Computed values

Compound; Space group; Case; Functional; Remark; Result
removal of H2O from gaseous SnCl4(OH2) to leave SnCl4; -; -; B2GP-PLYP-D3(BJ)//ωB97X-D3(BJ); not checked against measurements; 0 K bond dissociation energy 0.25 eV
amorphous In-Ga-Zn oxide (In:Ga:Zn = 4:2:3); -; O atom (neighbours Ga at 1.96 Å (which has 5 O), Ga at 2.10 Å (5 O), In at 2.22 Å (6 O)), defect-free, quenched sample 1, 1 eV broadening, energy scale calibrated to ZnO's measured peak; r²SCAN with half a core hole; "not checked against measurements; a learned potential made the glass"; "O K-edge XANES peak height (absolute cross section, peak 1 of 3) 1.24 Mb; oxygen K-edge photoabsorption cross section at peak 2 of 3 1.02 Mb; σ_peak (O K-edge XAS, peak 3 of 3) 0.79 Mb"
cubic cadmium sulphide; F-43m, No. 216; point defect Si(i); r²SCAN with HSE06 band edges; "a lower state may be missing; the guest may have taken a host atom's site; an unsure finite-size correction"; "ZPL position for hole capture by a center of charge +3 1.47 eV; lattice reorganization energy λ (h⁺ capture, initial q = +3) 0.79 eV; emission bandwidth at 300 K for hole capture by a center of charge +3 0.49 eV"
BH3 adsorbate on Ir(211); -; -; r²SCAN+rVV10//rev-vdW-DF2; "the same calculation in rev-vdW-DF2 missed its lab check; some starts fell apart, so it may be short-lived"; adsorption energy E_ads (negative = bound) -2.79 eV
gas-phase reaction CHCCHCCCHCHO → CHCCHCCCH + HCO; -; -; ωB97M-V//PBE0-D3(BJ); not checked against measurements; heat of reaction, ΔH, at 298 K 333.5 kJ mol⁻¹
atomic N coadsorbed with 7.9 preadsorbed NH per nm² on Rh(111); -; slab area 1.01 × 10⁻¹⁴ cm² per cell; r²SCAN+rVV10//rev-vdW-DF2; "the same calculation in rev-vdW-DF2 missed its lab check on clean surfaces; the slab's lower magnetic state isn't used"; "formation energy (reference species: NH3(g), H2(g)) 1.58 eV; change in adsorption energy relative to the clean surface (positive = weaker binding) 1.23 eV"
the gas-phase reaction Zn(nPr)Cl → ZnCl + nPr; -; -; PBE0-D3(BJ); -; "interatomic distance from zinc to the carbon atom of the leaving ligand in the reactant 1.927 Å; cumulative Wiberg-Mayer bond order of the leaving ligand to the remaining fragment 0.65; relaxed force constant of the dissociating bond 225 N/m; Bader fragment charge of the leaving ligand before dissociation -0.30 e; unrelaxed electronic dissociation energy 326 kJ mol⁻¹"
the reaction SiClN(C(CH3)(NCH(CH3)2))(CH(CH3)2)* → iPr-amd* + SiCl* on Ni/Si-terminated NiSi(111); -; iPr-amd: N,N'-diisopropylacetamidinate; r²SCAN+rVV10//rev-vdW-DF2; "not checked against measurements; the surface itself rearranges"; reaction energy E_rxn, non-interacting separate adsorbates -0.90 eV
the aqueous conversion of [Sn(H2O)5]²⁺ (roughly square pyramidal, singlet) to [Sn(H2O)6]²⁺ (pentagonal pyramidal, singlet); -; balanced by liquid water; r²SCAN-D4/SMD//B3LYP-D4 with no outer waters; not checked against measurements; ΔG⦵ at 25 °C 5.4 kJ mol⁻¹
bare RuAl(110); -; "surface Ru atom (bonded to H, 6 Al and 4 Ru; 0.1 Å above the adsorbate-free surface's top heavy atom; one of 2 alike) beside reacted BuSH (split into C4H9S (on Ru) and H (on Ru)), coverage 1.00 per nm²"; r²SCAN+rVV10; other products may be lower; "ruthenium–hydrogen bond length 1.84 Å; Ru-Al bond length (min) 2.57 Å; Ru-Al bond length (max) 2.62 Å; smallest bond length d(Ru–Ru) 2.97 Å; upper end of the Ru–Ru bond-length range 3.04 Å"
BN* dissociation to B* and N* on the Co/Si-terminated CoSi(100) surface; -; -; harmonic transition-state theory on r²SCAN+rVV10//rev-vdW-DF2; "the same calculation in rev-vdW-DF2 missed its lab check on barriers; the energy of spin polarization is rev-vdW-DF2's; the saddle has no imaginary mode on a rigid slab; the slab's lower magnetic state isn't used"; log10 of the reverse rate constant in s⁻¹ at 300 °C, per site at unit coverages 8.7
polar orthorhombic (space group No. 29) HfO2 co-substituted with Gd (6.25% of cation sites) and Si (3.12% of cation sites) plus compensating O-site vacancies (1.56% of O sites); -; zero pressure, single Hf29Gd2SiO63 SQS realization, uniform (no nucleation or domain walls) switching via Pbcm with through-plane O displacement past the cations; r²SCAN+rVV10; not checked against measurements; "energy barrier for polarization reversal 147.3 meV per formula unit; energy of the polarization-reversed state with respect to the starting state, for a fixed dopant arrangement 12.9 meV per formula unit; half of the polarisation reversal 2P_s along the c-axis 70.7 μC/cm2"
decomposition of adsorbed SiCl3I to adsorbed SiCl2I and adsorbed Cl on the silicon-terminated (10-11) face of hexagonal MoSi2; -; -; harmonic transition-state theory on optB88-vdW//rev-vdW-DF2; "the same calculation in rev-vdW-DF2 missed its lab check on barriers; the surface itself rearranges"; "log10(kf/s⁻¹) at 200 °C 3.9; log10(kf/s⁻¹) at 300 °C 5.4; log10(kf/s⁻¹) at 400 °C 6.5; log10 of the reverse rate constant in s⁻¹ at 300 °C, per site at unit coverages -3.3; reactive sticking coefficient at 300 °C (log10) -5.9"
diamond cubic silicon; -; point defect Cl(Si), charge +2, spin 1/2, about C2v symmetry, nucleus: Si with 4 Si at 2.35 to 2.36 Å, 5.68 Å from the atom with the most spin, mean of 4 alike; DD-PBE0 on HSE06 geometries; -; local spin population from Voronoi analysis 0.009 electrons
a free-standing (0001) film of 6 cation layers cut from wurtzite (P63mc) AlN; -; 2×2 cell, with 1 × (N³⁻ added on the positive face and N³⁻ taken off on the negative face) per 33 Å² cell; r²SCAN+rVV10; not checked against measurements; "surface stress along the 6.20 Å cell edge (tensile positive) -0.75 N/m; τ⊥ (surface stress normal to the 6.20 Å cell edge, tension positive) -0.75 N/m; surface shear stress magnitude along the 6.20 Å cell vector 0.00 N/m"
wurtzite GaN containing 16.7 at.% lutetium relative to total cations; -; (0001) film, -3% biaxial strain, one Ga40Lu8N48 SQS; HSE06 on r²SCAN+rVV10 geometries; this method missed its lab check; theoretical Eg (counting any defect levels) 3.44 eV
two-atom system of uncharged Li and W in free space; -; lowest state found, repulsive part of V(R), classical collision of moving Li with stationary W, lab-frame projectile energy; scalar-relativistic r²SCAN; not checked against measurements; "Sn at 104 eV 15.3 eV Å²; Sn at 311 eV 24.8 eV Å²; Sn at 1038 eV 37.5 eV Å²; Sn at 3113 eV 47.7 eV Å²"
removal of OH from gaseous Sn(OH)2 to leave Sn(OH); -; -; PBE0-D3(BJ)//ωB97X-D3(BJ); not checked against measurements; 0 K bond dissociation energy 3.98 eV
unsupported (001) nanosheet comprising 8 cationic layers of orthorhombic Pca21-ZrO2; -; polar axis [001], no adsorbates, faces labeled by the initial (as-cut) polarization direction; r²SCAN+rVV10; "not checked against measurements; the film left that phase as it relaxed, and what it became depends on the search"; "mean Bader charge of the cations in cation layer 1 from the face the polarization points toward 2.60 e; mean Bader charge of the cations in cation layer 2 from the face the polarization points toward 2.67 e; mean Bader charge of the cations in cation layer 3 from the face the polarization points toward 2.67 e; mean Bader charge of the cations in cation layer 4 from the face the polarization points toward 2.68 e; mean Bader charge of the cations in cation layer 5 from the face the polarization points toward 2.67 e; mean Bader charge of the cations in cation layer 6 from the face the polarization points toward 2.67 e"
dissociation of adsorbed NO into adsorbed N and adsorbed O on N/Ti-terminated TiN(100); -; -; r²SCAN+rVV10//rev-vdW-DF2; the same calculation in rev-vdW-DF2 missed its lab check; forward activation barrier from the adsorbed reactant 0.98 eV
germanium dangling bond back-bonded to three germanium atoms near the interface of SiO2 with Ge(001); -; 0.7 Å into the Ge from interface 1, total charge +1, reaction: Ge-H + H in a bond of the channel → bare Ge + H2; HSE06; "one path at one site in one model; not checked against measurements"; "ΔEIS relative to a lone neutral dangling bond, H2 gas and a hole at Ev of Ge 0.30 eV; relative energy of the transition state (zero: isolated neutral dangling bond + gaseous H2 + hole at the top of the Ge valence band) 1.17 eV; ΔE of the final state (reference: dangling bond alone at q = 0, free H2, one hole at the Ge VBM) 0.42 eV"
reaction RuO(chd)* → Ru(chd)* + O* on Ru(0001); -; chd: 1,3-cyclohexadiene; harmonic transition-state theory on optB88-vdW//rev-vdW-DF2; "the same calculation in rev-vdW-DF2 missed its lab check on barriers; the barrier may be far too high, as the path may not begin at the reactant's lowest pose"; "log10(kf/s⁻¹) at 200 °C 8.8; log10(kf/s⁻¹) at 300 °C 9.6; log10(kf/s⁻¹) at 400 °C 10.3; log10 of the reverse rate constant in s⁻¹ at 300 °C, per site at unit coverages 6.7"
gaseous GeH2(SMe2); -; -; PBE0-D3(BJ); -; "permanent electric dipole moment 4.34 D; energy of the highest-lying occupied molecular orbital -5.85 eV; theoretical frontier orbital energy gap 5.32 eV; ZPE correction to the electronic energy 238.8 kJ mol⁻¹; S°_298 364 J/(mol K); ω of the strongest IR band (harmonic) 1877 1/cm"
amorphous In-Ga-Zn oxide (In:Ga:Zn = 3:1:2); -; "O atom (bonded to 2 In, 1 Ga and 1 Zn; to 1 In, 1 Ga and 1 Zn without the defect; 2.54 Å from the defect) at an O vacancy holding one H (charge +1; as H on metal; the missing O was bonded to 2 In, 1 Ga and 1 Zn; nearest metals Zn at 1.8 Å, In at 2.0 Å, In at 2.1 Å, Ga at 2.8 Å and Ga at 3.5 Å)"; r2SCAN; "not checked against measurements; a learned potential made the glass; without the cell's charged background, about 0.2 eV higher per unit of positive charge; with the core hole its sign may differ"; "O 1s BE shift (initial state only) vs. mean O BE of the defect-free film -0.09 eV; O 1s BE shift (initial state only, same atom, defective minus pristine) 0.14 eV"